Calculated properties

| compound | space group | theory | energy of the highest-frequency phonon mode [meV] |
|---|---|---|---|
| titanium monosilicide | Cmcm | r2SCAN | 59 |
| PSbTi2 | P6_3/mmc | PBEsol + spin-orbit coupling | 52 |
| B2C2Y | P4/mbm | r2SCAN | 170 |
| niobium monophosphide | P-6m2 | r2SCAN | 49 |